Q: What does r2SCAN+U give for the rhombohedral LaFeO₃(10-14) surface?
A: The IP is 5.8 eV.